Calculated properties

| formula | case | functional | remark | isotropic HFCC of ⁸⁹Y [MHz] | A_dip(⁸⁹Y) (A∥ = A_iso + 2A_dip) [MHz] |
|---|---|---|---|---|---|
| bixbyite yttria | F-N pair (F_O–N_O), charge -1, spin 1/2, about C1 symmetry, nucleus: Y with 6 O at 2.24 to 2.38 Å, 3.82 Å from the atom with the most spin | HSE06 | hardly checked against measurements for such a metal; this charge is never the stable one; the orbital term is left out, and may be large; the isotropic part lacks core polarization | -24.7 | -2.84 |